Computed values

| Formula | Space group | Theory | Result |
|---|---|---|---|
| YO | Fddd | r2SCAN | Im ε_inter at ħω = 3 eV 2.8; Im ε_inter at ħω = 5 eV 1.5 |
| ordered RhGe₀.₇₅Si₀.₂₅ | Pm, monoclinic | r2SCAN | Im ε_inter at ħω = 3 eV 16; Im ε_inter at ħω = 5 eV 12 |
| Pd₉LaCa₂ | R3̄m, rhombohedral | r2SCAN | Im ε_inter at ħω = 3 eV 12; Im ε_inter at ħω = 5 eV 6.0 |
| GaHfCu₂ | P6₃/mmc, hexagonal | r2SCAN | Im ε_inter at ħω = 3 eV 16; Im ε_inter at ħω = 5 eV 10 |
| Sn₃NiLa₂ | Cm, monoclinic | r2SCAN | Im ε_inter at ħω = 3 eV 15; Im ε_inter at ħω = 5 eV 7.6 |
| Sc3Mg4Al | Immm | r2SCAN | Im ε_inter at ħω = 3 eV 7.7; Im ε_inter at ħω = 5 eV 6.1 |
| Cu₈Mg₃Sc | R3m, rhombohedral | r2SCAN | Im ε_inter at ħω = 3 eV 9.0; Im ε_inter at ħω = 5 eV 4.9 |
| Y₆Ge₂AsTe₃ | C2/m, monoclinic | r2SCAN+rVV10 | Im ε_inter at ħω = 0.5 eV 0.64; Im ε_inter at ħω = 0.75 eV 0.38; Im ε_inter at ħω = 1 eV 1.0; Im ε_inter at ħω = 1.25 eV 5.2; Im ε_inter at ħω = 1.5 eV 10; Im ε_inter at ħω = 2 eV 9.7 |
| MnCrV₂ | F4̄3m, cubic | r2SCAN | Im ε_inter at ħω = 3 eV 23; Im ε_inter at ħω = 5 eV 9.7 |
| GaTi₄PN₂ | P6̄m2, hexagonal | r2SCAN | Im ε_inter at ħω = 3 eV 13; Im ε_inter at ħω = 5 eV 9.5 |
| La4YBi5 | I4/m | r2SCAN+rVV10 | Im ε_inter at ħω = 0.5 eV 2.5; Im ε_inter at ħω = 0.75 eV 11; Im ε_inter at ħω = 1 eV 12; Im ε_inter at ħω = 1.25 eV 14; Im ε_inter at ħω = 1.5 eV 12; Im ε_inter at ħω = 2 eV 11 |
| CuNi₃Ba₂Si₂ | P3m1, trigonal | r2SCAN | Im ε_inter at ħω = 0.5 eV 19; Im ε_inter at ħω = 0.75 eV 13; Im ε_inter at ħω = 1 eV 15; Im ε_inter at ħω = 1.25 eV 15; Im ε_inter at ħω = 1.5 eV 14; Im ε_inter at ħω = 2 eV 11 |
| Mg2PdPt3Si4 | P-4m2 | r2SCAN | Im ε_inter at ħω = 3 eV 7.6; Im ε_inter at ħω = 5 eV 7.9 |
| Ga₄CuCa₅ | P4/mmm, tetragonal | r2SCAN | Im ε_inter at ħω = 0.5 eV 50; Im ε_inter at ħω = 0.75 eV 27; Im ε_inter at ħω = 1 eV 17; Im ε_inter at ħω = 1.25 eV 15; Im ε_inter at ħω = 1.5 eV 17; Im ε_inter at ħω = 2 eV 8.9 |
| TaTiSe | P4/nmm, tetragonal | r2SCAN+rVV10 | Im ε_inter at ħω = 3 eV 14; Im ε_inter at ħω = 5 eV 10 |
| Cu₁₀Ni₂La | Fmmm, orthorhombic | r2SCAN | Im ε_inter at ħω = 0.5 eV 101; Im ε_inter at ħω = 0.75 eV 58; Im ε_inter at ħω = 1 eV 43; Im ε_inter at ħω = 1.25 eV 33; Im ε_inter at ħω = 1.5 eV 26; Im ε_inter at ħω = 2 eV 18 |
| Zn₄PtPd₁₅ | P4/mmm, tetragonal | r2SCAN | Im ε_inter at ħω = 3 eV 9.9; Im ε_inter at ħω = 5 eV 5.5 |
| InRh₂Gd | P4/mmm, tetragonal | r2SCAN | Im ε_inter at ħω = 0.5 eV 17; Im ε_inter at ħω = 0.75 eV 30; Im ε_inter at ħω = 1 eV 41; Im ε_inter at ħω = 1.25 eV 46; Im ε_inter at ħω = 1.5 eV 30; Im ε_inter at ħω = 2 eV 23 |
| In₂Zr₄CO | P3̄m1, trigonal | r2SCAN | Im ε_inter at ħω = 0.5 eV 60; Im ε_inter at ħω = 0.75 eV 41; Im ε_inter at ħω = 1 eV 37; Im ε_inter at ħω = 1.25 eV 33; Im ε_inter at ħω = 1.5 eV 29; Im ε_inter at ħω = 2 eV 17 |
| NiB | Pnma, orthorhombic | r2SCAN | Im ε_inter at ħω = 0.5 eV 51; Im ε_inter at ħω = 0.75 eV 35; Im ε_inter at ħω = 1 eV 23; Im ε_inter at ħω = 1.25 eV 20; Im ε_inter at ħω = 1.5 eV 17; Im ε_inter at ħω = 2 eV 17 |
| ZnRh₅ | Cmmm, orthorhombic | r2SCAN | Im ε_inter at ħω = 0.5 eV 213; Im ε_inter at ħω = 0.75 eV 127; Im ε_inter at ħω = 1 eV 90; Im ε_inter at ħω = 1.25 eV 66; Im ε_inter at ħω = 1.5 eV 50; Im ε_inter at ħω = 2 eV 30 |
| AgRuY₂ | P4/mmm, tetragonal | r2SCAN | Im ε_inter at ħω = 3 eV 11; Im ε_inter at ħω = 5 eV 6.6 |
| Au₅PdMg₄ | P4/mmm, tetragonal | r2SCAN | Im ε_inter at ħω = 3 eV 5.2; Im ε_inter at ħω = 5 eV 3.3 |
| Hf₆P₂S | C2/m, monoclinic | r2SCAN | Im ε_inter at ħω = 0.5 eV 40; Im ε_inter at ħω = 0.75 eV 39; Im ε_inter at ħω = 1 eV 34; Im ε_inter at ħω = 1.25 eV 31; Im ε_inter at ħω = 1.5 eV 28; Im ε_inter at ħω = 2 eV 19 |
| TaBS | R3̄m, rhombohedral | r2SCAN+rVV10 | Im ε_inter at ħω = 0.5 eV 26; Im ε_inter at ħω = 0.75 eV 27; Im ε_inter at ħω = 1 eV 21; Im ε_inter at ħω = 1.25 eV 14; Im ε_inter at ħω = 1.5 eV 7.1; Im ε_inter at ħω = 2 eV 8.8 |
| AlPdLu | P6̄2m, hexagonal | r2SCAN | Im ε_inter at ħω = 0.5 eV 55; Im ε_inter at ħω = 0.75 eV 46; Im ε_inter at ħω = 1 eV 31; Im ε_inter at ħω = 1.25 eV 24; Im ε_inter at ħω = 1.5 eV 15; Im ε_inter at ħω = 2 eV 13 |
| RuTb₂Ge₂ | C2/m, monoclinic | r2SCAN | Im ε_inter at ħω = 3 eV 13; Im ε_inter at ħω = 5 eV 9.8 |
| CuPt₇ | Fm3̄m, cubic | r2SCAN | Im ε_inter at ħω = 3 eV 9.4; Im ε_inter at ħω = 5 eV 4.4 |
| Sc₄Ca₂P₃O₂ | I4/mmm, tetragonal | r2SCAN | Im ε_inter at ħω = 0.5 eV 11; Im ε_inter at ħω = 0.75 eV 15; Im ε_inter at ħω = 1 eV 6.0; Im ε_inter at ħω = 1.25 eV 7.4; Im ε_inter at ħω = 1.5 eV 12; Im ε_inter at ħω = 2 eV 3.7 |
| BiZnMg₃ | P2₁/m, monoclinic | r2SCAN | Im ε_inter at ħω = 3 eV 17; Im ε_inter at ħω = 5 eV 3.6 |
| SnAgPt₆ | P4/mmm, tetragonal | r2SCAN | Im ε_inter at ħω = 0.5 eV 67; Im ε_inter at ħω = 0.75 eV 55; Im ε_inter at ħω = 1 eV 38; Im ε_inter at ħω = 1.25 eV 32; Im ε_inter at ħω = 1.5 eV 31; Im ε_inter at ħω = 2 eV 26 |
| In₄Ni₄La₃ | Immm, orthorhombic | r2SCAN | Im ε_inter at ħω = 3 eV 13; Im ε_inter at ħω = 5 eV 5.5 |